Experimentally, MgH2 (P42/mnm) has a formation enthalpy of -75.3 kJ/mol (298.15 K).
Q: What does HSE06 give for alpha-magnesium hydride?
A: The formation energy is -0.22 eV per atom.

Task: estimate the r2SCAN result for TmCu4Au (F-43m).
Answer: formation energy -0.37 eV per atom

Task: estimate the r2SCAN result for LuHfPt2Pb (P4_2/mnm).
Answer: formation energy -1.00 eV per atom

Task: estimate the r²SCAN+rVV10 result for Li3NdSb2 (P-3m1).
Answer: formation energy -0.99 eV per atom

Task: estimate the PBE result for CsTl4FeO4 (I-4).
Answer: formation energy -0.85 eV per atom

Task: estimate the r2SCAN result for VNiP (P-62m).
Answer: formation energy -0.81 eV per atom

Task: estimate the r²SCAN+rVV10 result for Ba3MgN (P6_3/mmc).
Answer: formation energy -0.42 eV per atom

Task: estimate the r²SCAN+U result for NaLi2FeF6 (Fm-3m).
Answer: formation energy -2.67 eV per atom